Calculated properties

We ran r2SCAN-D4//ωB97X-D3(BJ) on the gas-phase ion-pair formation e⁻ + GeMe2I → GeMe2⁺ + I⁻ + e⁻ (remark: not checked against measurements) and found that its thermodynamic threshold (T = 0 K) is 6.86 eV.

We ran PBEsol ΔSCF on r2SCAN+rVV10 geometries on a C atom (in C4F4; bonded to 2 F and C) of reacted hexafluorobutadiene (split into 2 × F (on Al) and C4F4 (on Al and Ni)) on bare NiAl(110) (coverage 1.08 per nm²) (remark: not checked against measurements; other products may be lower) and found that its work-function-corrected C 1s BE shift (adsorbate-free surface Φ added) relative to C bonded to 2 F and C in gas-phase C4F6 is -3.19 eV.

When reacted AlMe2(OiPr) (split into C4H10AlO (on Mo and O) and CH3 (on Mo)) on p(2×1)-O/Mo(110) (0.5 ML, threefold hollow) (coverage 0.89 per nm²) is calculated with r2SCAN on r2SCAN+rVV10 geometries (remark: other products may be lower), the adsorbate-modified work function is 4.04 eV.

When the boron-zinc pair (B_{Si}–Zn_{Si}) in Si-I (charge 0, spin 1/2, about Cs symmetry, nucleus: B with 3 Si at 2.04 Å, part of the defect, 4.29 Å from the atom with the most spin) is calculated with r2SCAN on HSE06 geometries (remark: the ground state is unsure; probably depends on the cell's size; in a test radical the isotropic part was over 25% off the all-electron value), the isotropic ¹¹B hyperfine coupling constant is 1.64 MHz and the A_dip(¹¹B) (A∥ = A_iso + 2A_dip) is -0.75 MHz.

When substitutional Cl at the O site in a-InGaZnO with In:Ga:Zn = 5:1:3 is calculated with DFT-HSE06 (remark: a learned potential made the glass; not checked against measurements; the sites that gave a value needn't be typical), the standard deviation across sites of the reaction energy ΔE for V_O (q = 0) + ½Cl2 → filled vacancy (q = +1) at EF = E_CBM is 0.54 eV and the standard deviation across sites of the reaction energy ΔE for V_O (q = +2) + ½Cl2 → filled vacancy (q = +1) at EF = E_CBM is 0.87 eV.

When the band of the C-H stretch of CH3 bonded to N (the lower in wavenumber of 2 such; one mode per cell) at the reacting site after the step N-H* + Hf(NEtMe)4 → N-Hf(NEtMe)3* + HNEtMe on α-cristobalite SiO2(101) with 4.9 NH2 per nm² (1.6 nm² cell) is calculated with rev-vdW-DF2 (remark: such values missed their lab check in r2SCAN+rVV10; one of several forms of this termination; the product may have lower forms), the harmonic frequency ω is 2834 cm-1.

We ran r2SCAN ΔSCF on r2SCAN+rVV10 geometries on an O atom (in C2H2F3O2; bonded to H and C) of reacted CF3COOH (turned into C2H2F3O2 (with H from the slab, on Ru)) on Ru(0001) with 1 ML of H in fcc sites (coverage 0.99 per nm²) (remark: its lab check passed, but had no case like this; other products may be lower) and found that its O 1s XPS peak position on a Fermi-referenced binding-energy scale calibrated with one measured line is 533.08 eV.

When a silicon atom occupying an oxygen lattice site (Si_{O}) in B-O5Ta2 (on the 4e site with 2 Ta neighbours at a mean 1.91 Å, with the pure elements as reservoirs) is calculated with DFT-HSE06 (remark: not converged with the cell's size; not checked against measurements), the formation energy at the VBM for charge state +1 is 3.42 eV.

When an O atom (of a hydroxyl; neighbours In at 2.11 Å (which has 6 O), Zn at 2.17 Å (5 O), In at 2.27 Å (6 O); H at 1.003 Å; 1.0 Å from the defect) at interstitial H (charge -1; as a hydroxyl; nearest metals In at 2.6 Å, In at 2.8 Å, Zn at 2.8 Å, In at 2.9 Å and Zn at 3.0 Å) in amorphous indium gallium zinc oxide with an atomic ratio of In:Ga:Zn = 4:2:3 is calculated with HSE06 on r2SCAN geometries (remark: such values missed their lab check; a learned potential made the glass; it may ionize in a larger cell; metals trap two of the electrons, and in HSE06 such forms are almost never as stable as charge +1), the ¹⁷O quadrupolar coupling constant C_Q is -4.55 MHz and the EFG asymmetry parameter η is 0.38.

We ran transition-state theory with Eckart tunneling on ωB97M-V//ωB97X-D3(BJ) on the gas-phase reaction HfI4 + Si(NH2)3 → HfI3 + SiI(NH2)3 (second reactant: a molecular model of a K centre, which is a threefold Si with an unpaired electron; surface modeled: silicon nitride) (remark: not checked against measurements; in ωB97M-V at 300 °C it's limited by collisions, so only an upper bound; the pair has a much lower bound form, so the molecule may stay on the site instead; another of the model's groups binds in the highest saddle, which may lie too low; overstated, as the saddle lies below the reactants; the pair may be trapped as a complex; strong spin-orbit coupling is left out) and found that its high-pressure-limit log₁₀(reaction efficiency per collision) at 100 °C is 0.0, its high-pressure-limit log₁₀(reaction efficiency per collision) at 200 °C is 0.0, its high-pressure-limit log₁₀(reaction efficiency per collision) at 300 °C is 0.0 and its high-pressure-limit log₁₀(reaction efficiency per collision) at 400 °C is -0.1.

When AlCpCl adsorbed on Al-terminated Al3Ta(110) is calculated with rev-vdW-DF2 (remark: this method missed its lab check), the formation energy referenced to solid Al and gas-phase CH4, HCl and H2 is 3.30 eV.

When Ge interstitial in a-Si3N4 (mean over cells' lowest sites) is calculated with PBEsol on r2SCAN geometries (remark: not checked against measurements; a learned potential made the glass; the guest binds to a flaw of the glass in some cells), the E(+2/0) - E_VBM is 1.03 eV.

We ran HSE06-D3//r2SCAN+rVV10 on trimethyl indium adsorbed on the bare (10-10) facet of GaN (coverage 1.01 per nm², intact) (remark: not checked against measurements; at best metastable, as a reacted form is lower in r2SCAN+rVV10) and found that its ΔE_ads (negative means binding) is -1.92 eV.

We ran harmonic transition-state theory on RPBE//rev-vdW-DF2 on the elementary step Ti(CH3)* → Ti(CH2)* + H* on the Si-terminated (210) surface of TiSi (cell with b < c < a) and found that its log10 kf(200 °C) in s⁻¹ is 3.0, its log10 kf(300 °C) in s⁻¹ is 4.8, its log10 kf(400 °C) in s⁻¹ is 6.1 and its log10 of the backward rate constant in site⁻¹ s⁻¹ at 300 °C and unit coverages is 10.0.

We ran PBEsol on r2SCAN+rVV10 geometries on a freestanding (100)-oriented HfO2 thin film 8 cation layers thick, cut from the ferroelectric orthorhombic Pca2_1 phase (polar axis c, with 2 × (O replaced by 2 F) on each face per 25 Å² cell) (remark: not checked against measurements) and found that its γ_surf (mean of both faces, relative to the crystal and free HF and H2O at 0 K) is -1.02 J m⁻², its E − E_ref (ref.: bulk monoclinic P21/c with isolated HF and H2O at 0 K) is -140.4 meV per cation, its energy of the parent bulk crystal relative to the bulk monoclinic (P21/c) phase is 60.0 meV per cation, its ΔE per O → 2 F exchange vs. the bare slab (HF in, H2O out, negative if favorable) is -2.093 eV and its unsigned vacuum potential jump ΔV_vac between opposite faces is 0.00 eV.

When a platinum vacancy (V_{Pt}) in Al3Pt2 [P-3m1] is calculated with PBEsol + transition-state theory with r2SCAN vibrations (remark: the same calculation in r2SCAN missed its lab check on diffusion in compounds), the log10 of the basal-plane defect diffusion coefficient in cm²/s at 300 °C is -24.3.